Calculated properties

Ag at the Cu(111)/Ta-terminated rock-salt TaN(111) coincidence interface, most open Cu site, solute density 1/0.72 nm⁻², coincidence cell 13:9, twist 13.9°, ε(TaN) = -2.3%, -2.3% by r²SCAN (remark: not checked against measurements; an idealized interface, with no sites tried inside the TaN; the partner has distorted) -> segregation energy from a substitutional site in bulk Cu (negative if bound) 0.08 eV
Ga-doped wurtzite Al$_{0.75}$Sc$_{0.25}$N with Ga on 16.7% of cation sites, (0001)-oriented film at -3% biaxial strain, single Al$_{28}$Sc$_{12}$Ga$_{8}$N$_{48}$ special quasirandom structure, monodomain by r²SCAN (remark: not checked against measurements) -> elastic constant C11 358 GPa, elastic constant C12 172 GPa, elastic constant C13 132 GPa, elastic constant C33 338 GPa, elastic constant C44 81 GPa
amorphous indium zinc oxide with an atomic In:Zn ratio of 1:3, O atom (bonded to 1 In and 3 Zn; 2.59 Å from the defect) at an O vacancy holding one H (charge -1; as H on metal; the missing O was bonded to 3 In and 1 Zn; nearest metals In at 1.7 Å, Zn at 2.0 Å, Zn at 2.2 Å, Zn at 2.7 Å and Zn at 3.0 Å) by r²SCAN (remark: not checked against measurements; a learned potential made the glass; it may ionize in a larger cell; metals trap two of the electrons, and in HSE06 such forms are almost never as stable as charge +1; without the cell's charged background, about 0.2 eV higher per unit of positive charge; with the core hole its sign may differ) -> initial-state O 1s binding-energy shift (relative to its element's mean in the defect-free film) -0.12 eV, initial-state O 1s binding-energy shift (relative to the same atom without the defect) -0.26 eV
CH$_{2}$CC* → CHCC* + H* on Al/Co-terminated CoAl(110) by rev-vdW-DF2 -> C-H distance in the transition state (breaking bond) 1.62 Å, magnitude of the transition state's imaginary frequency (rigid slab) 772 cm-1, net Bader charge on the adsorbate in the transition state -1.61 e, zero-point correction to the forward barrier -0.14 eV
a-InGaZnO$_{4}$ obtained at a quenching rate of 270 K ps⁻¹, In atom (bonded to 5 O at 2.06 to 2.35 Å), defect-free, melt-quenched sample 4 by HSE06 on r²SCAN geometries (remark: such values missed their lab check, which had only other elements; a learned potential made the glass) -> quadrupole coupling C_Q of ¹¹⁵In 254 MHz
Al at the Σ3 (112)[1-10] symmetric tilt grain boundary in fcc Ir, substituting for Ir, 1.38 solute atoms per nm² by r²SCAN + Landauer transport (remark: this method missed its lab check on pure metals' clean boundaries; may not be converged) -> specific resistance added to the clean boundary's 0.077 fΩ m², specific resistance 0.652 fΩ m², mean electron reflection probability 56.5 %, Landauer conductance per area 0.8667 ×10¹⁵ S/m²
alpha-quartz SiO2 in P3221, P on O's site, charge 0, C1 symmetry, atom: the defect's P, with 2 Si as neighbours by r²SCAN -> bond angle Si-P-Si 108 degrees
otherwise pristine 2×1-reconstructed silicon (001) surface, band of the scissor of SiH2 bonded to two Si (one mode per cell) at the reacting site before the step SiH2* → Si* + H2(g) (bridging the two atoms of one dimer (Si and Si)), supercell cross-section 2.4 nm² by rev-vdW-DF2 -> harmonic wavenumber 850 cm-1
wurtzite AlN with Gd on 33.3% of the cation sites, (0001) film at +1% biaxial strain, one quasi-random Al32Gd16N48 cell, uniform polarization reversal through the layered hexagonal structure by DFT-LDA -> spontaneous polarization (half the charge switched along c) 102.9 μC/cm²
a-InGaZnO (In:Ga:Zn = 4:2:3), H atom (neighbours In at 1.89 Å (which has 4 O), In at 2.00 Å (5 O); nearest O at 2.77 and 2.77 Å) at an O vacancy holding one H (charge +1; as H on metal; the missing O was bonded to 2 In and 2 Zn; nearest metals In at 2.0 Å, Zn at 2.2 Å, In at 2.3 Å, Zn at 2.6 Å and In at 3.4 Å) by HSE06 on r²SCAN geometries (remark: such values missed their lab check, which had only other elements; a learned potential made the glass) -> quadrupole coupling C_Q of ²H 0.036 MHz, field-gradient asymmetry η 0.85
gas-phase reaction IrCp(vtms)(CO) → IrCp(vtms) + CO, vtms: vinyltrimethylsilane by a collision-limit estimate on ωB97M-V//PBE0-D3(BJ) (remark: not checked against measurements) -> log10 of an upper bound on the high-pressure rate constant in s⁻¹ (200 °C) -4.5, log10 of an upper bound on the high-pressure rate constant in s⁻¹ (300 °C) -0.6, log10 of an upper bound on the high-pressure rate constant in s⁻¹ (400 °C) 2.1
Pca2_1 ZrO$_{2}$ (010) slab in vacuum (8 cation layers), polar c axis, 2 O replaced with F (2 F per O) on each face of a 27 Å² surface cell by r²SCAN+rVV10 (remark: the same calculation in HSE06 missed its lab check; the k-mesh can miss a band edge) -> ionisation energy (from the bulk band edge, mean of both faces) 7.88 eV
a-InGaZnO (In:Ga:Zn = 4:1:1), O atom (neighbours Ga at 1.92 Å (which has 6 O), Zn at 1.95 Å (4 O), In at 2.04 Å (6 O); 3.36 Å from the defect) at an O vacancy holding two H (charge 0; as two H on metals; the missing O was bonded to 3 In and 1 Zn; nearest metals In at 2.1 Å, In at 2.1 Å, In at 2.1 Å, In at 3.3 Å and In at 3.8 Å) by HSE06 on r²SCAN geometries (remark: such values missed their lab check; a learned potential made the glass; includes a lasting rearrangement of the glass; the sign means little, as η is near 1) -> quadrupole coupling C_Q of ¹⁷O 4.59 MHz, field-gradient asymmetry η 0.96
one F atom replacing one O atom in amorphous In-Zn oxide (In:Zn atomic ratio 1:1), at an O site originally bonded to Zn at 1.96 Å, In at 2.09 Å, In at 2.14 Å, Zn at 2.22 Å, Fermi level at the conduction band minimum, against ½F2 and ½O2 by HSE06 (relaxed in HSE06) (remark: a learned potential made the glass; not checked against measurements; one site in one model) -> formation energy (charge +1) -1.55 eV
gas-phase reaction B(vinyl)3 → BH(vinyl)2 + C2H2 by transition-state theory on r²SCAN-D4//PBE0-D3(BJ) (remark: not checked against measurements) -> log10 of the high-pressure rate constant in s⁻¹ (200 °C) -10.0, log10 of the high-pressure rate constant in s⁻¹ (300 °C) -5.7, log10 of the high-pressure rate constant in s⁻¹ (400 °C) -2.6
aqueous [Co(C2H4N4)(H2O)5]²⁺, octahedral, quartet, ligand bound by 1 ring N, protonated at ring N; ligand, in any protonation state: 3-amino-1,2,4-triazole by B3LYP-D4/C-PCM with no outer waters -> highest harmonic wavenumber 3829 cm-1